Calculated properties

With TM, we obtain for beta-silver gallium oxide (under biaxial strain of +1% in the (100) plane) (remark: doubtful: the gap is so narrow that the bands may be inverted) an electron effective mass of 0.19 electron masses.
With r2SCAN, we obtain for RuO2 in P42/mnm (-3% biaxial strain in the (001) plane, other dimensions held) a mean distance to the nearest neighbour of 1.889 Å, a shortest distance from O to its first shell of neighbours of 1.889 Å and a longest distance from O to its first shell of neighbours of 1.957 Å.
With rev-vdW-DF2, we obtain for monoclinic NbW<sub>2</sub>S<sub>5</sub>Te in Cm a density of states within about 0.2 eV of the Fermi level of 0.394 states/eV per atom.
Calculations on orthorhombic IrMoO<sub>5</sub> in Amm2 with revTPSS yield a density of states within about 0.2 eV of the Fermi level of 0.254 states/eV per atom.
Calculations on triclinic Cd<sub>2</sub>SiGeP<sub>3</sub>Sb in P1 with PET-MAD-S 1.6+D3(BJ) (machine-learned potential) yield a bulk modulus of 68 GPa.
With r2SCAN, we obtain for monoclinic HfZr<sub>2</sub>PdNi<sub>3</sub>Sb<sub>4</sub> in Pm a lattice constant a of 6.798 Å, a lattice constant b of 4.195 Å, a lattice constant c of 7.468 Å, a density of 8.824 g/cm³, a mean distance to the nearest neighbour of 2.593 Å and a β of the conventional cell of 92.61 °.
With r2SCAN, we obtain for orthorhombic Mn<sub>2</sub>SnPb<sub>3</sub> in Fmm2 (under biaxial strain of +2.4% in the (001) plane, other dimensions fixed) a density of states within about 0.2 eV of the Fermi level of 0.631 states/eV per atom, a spin polarisation near the Fermi level of -37.13 % and a largest spin moment on one atom of 3.860 μB.
Calculations on hexagonal CaCdOS in P6<sub>3</sub>mc with HSE06 yield a lattice constant a of 3.851 Å, a lattice constant c of 12.31 Å, a density of 4.215 g/cm³, a mean distance to the nearest neighbour of 2.286 Å, a shortest distance from Ca to its first shell of neighbours of 2.340 Å and a longest distance from Ca to its first shell of neighbours of 2.340 Å.
Calculations on hexagonal Ta<sub>4</sub>SnC<sub>2</sub>Se in P-6m2 with PET-MAD-S 1.6 (machine-learned potential) yield a volume of 15 Å³ per atom.
Calculations on NbN in Fm-3m (at 1.5 GPa) with PBEsol yield a mean Fermi velocity of 9.051 10⁵ m/s and an enthalpy relative to the P63/mmc structure of -22.25 meV/atom.
With SevenNet-l3i5+D3(BJ) (machine-learned potential), we obtain for K4ThO4 in C2/m a lowest optical phonon at the zone centre (negative if imaginary) of 93.01 cm⁻¹.
With sX-LDA, we obtain for orthorhombic ScHfNO<sub>2</sub> in I2<sub>1</sub>2<sub>1</sub>2<sub>1</sub> (under biaxial strain of +2% in the (001) plane, other dimensions fixed) a computed band gap of 3.1 eV.